We ran revPBE on the (100) surface of Cd3SSe2 (space group I-4m2) (6.5 Å film) and found that its E_vac − E_VBM is 5.6 eV.

We ran PBEsol on a sheet of Ge4SSe3 and found that its E_vac − E_VBM is 4.3 eV.

When an atomically thin sheet of ZrSSe (space group No. 156) (1 layer) is calculated with optB88-vdW (remark: doubtful), the E_vac − E_VBM is 5.9 eV.

When the (112̄0) face of NbTaLi₂O₆ (space group No. 148) (7.8 Å film) is calculated with HSE06@PBE, the E_vac − E_VBM is 8.1 eV.